First-principles data

HfO₄W, thin (100)-oriented layer, about 10 Å thick ({110} on the underlying tetragonal axes), with S for the outermost O by MGGAC → E_vac − E_F 5.65 eV
(100)-oriented HfMgPt₂Sr surface (I-4m2), 8.7 Å film by r²SCAN → E_vac − E_F 3.35 eV
(010)-oriented CoMoNbTi surface (Imm2), 4.3 Å film by GGA-PBEsol → E_vac − E_F 4.00 eV
(110)-oriented IrNiY₂ surface (Fm-3m), 9.5 Å film by r²SCAN → E_vac − E_F 3.36 eV
CoGa2Al6 (P-62m), (10-10) surface, 11.8 Å film by GGA-PBEsol → E_vac − E_F 4.33 eV
MgNi4Ga3 (R-3m), (10-10) surface, 5.9 Å film by r²SCAN → E_vac − E_F 4.17 eV
CoPtSe4 (C2/m), sheet, 2 layers by rev-vdW-DF2 → E_vac − E_F 5.58 eV
PtPdCu2 (Fm-3m), (110) surface, 8.4 Å film by HISS+SOC → E_vac − E_F 5.26 eV
(100)-oriented Cu₃Ni₄Ti surface (I4/mmm), 9.1 Å film by r²SCAN → E_vac − E_F 4.53 eV
V2Ni3 (Cmcm), (100) surface, 12.6 Å film by r²SCAN → E_vac − E_F 4.51 eV
(110)-oriented MgPt₂Y surface (P4/mmm), 9.8 Å film by TM → E_vac − E_F 3.74 eV
Sc2Co2Si (Immm), (100) surface, 3.8 Å film by HISS → E_vac − E_F 3.63 eV
Al₂H₂Sr, thin (11-20)-oriented layer, about 14 Å thick, with Cl for the outermost H by LDA → E_vac − E_F 4.54 eV
(100)-oriented InPtRhSc surface (I-4m2), 6.4 Å film by r²SCAN → E_vac − E_F 4.00 eV
(10-10)-oriented AlCTaZr surface (P6₃mc), 5.5 Å film by HSE → E_vac − E_F 4.28 eV
(110)-oriented AgAu surface (Pmma), 12.2 Å film by v2-sregTM → E_vac − E_F 4.65 eV
Sb₅Sc₄Ti, thin (001)-oriented layer, about 14 Å thick ({100} on the underlying cubic axes), with La for the outermost Sc by LDA → E_vac − E_F 4.65 eV
(100)-oriented Mo₂Pt₅Rh₂ surface (C2/m), 8.2 Å film by HSE → E_vac − E_F 4.95 eV
germanium monoxide, As_{O} in a sheet, 6.25% As by MGGAC → E_vac − E_F 5.53 eV
(101)-oriented Al₄AuPd surface (P4/mmm), 3.4 Å film by HSE (remark: doubtful) → E_vac − E_F 4.27 eV
gamma′-Ni3Al (Pm-3m), (311) surface, 5.3 Å film by HSEsol (remark: doubtful) → E_vac − E_F 4.39 eV
(110)-oriented AlC₂Hf surface (P4/mmm), 13.5 Å film by GGA-PBEsol → E_vac − E_F 4.31 eV
(001)-oriented RhTi₂ surface (Cmcm), 10.9 Å film by HSE → E_vac − E_F 4.40 eV
CaFeNiAs2 (I-4m2), (100) surface, 7.9 Å film by HSE (remark: not the ground state) → E_vac − E_F 4.42 eV
HfFe4Ge2 (P42/mnm), (100) surface, 6.9 Å film by GGA-PBEsol → E_vac − E_F 4.57 eV
(10-11)-oriented Ag₂Au₃In₃ surface (P6₃/mcm), 11.0 Å film by GGA-PBEsol → E_vac − E_F 4.44 eV
Ca₂Mg₄Zn, thin (0001)-oriented layer, about 15 Å thick (on the ordered crystal's own axes) by HSE → E_vac − E_F 3.82 eV
(10-10)-oriented Ta₂W surface (P-3m1), 7.9 Å film by r²SCAN → E_vac − E_F 3.93 eV
(11-20)-oriented CuGaLaPd surface (R3m), 4.3 Å film by r²SCAN → E_vac − E_F 3.78 eV
(110)-oriented MgPtRhSc surface (F-43m), 4.5 Å film by r²SCAN (remark: doubtful) → E_vac − E_F 4.01 eV
OZr₃, thin (10-10)-oriented layer, about 8 Å thick, with N for the outermost O by HSE (remark: doubtful: this k-mesh is coarse for a metal) → E_vac − E_F 3.03 eV
(010)-oriented BCo₂Fe surface (Pnma), 16.3 Å film by r²SCAN → E_vac − E_F 4.04 eV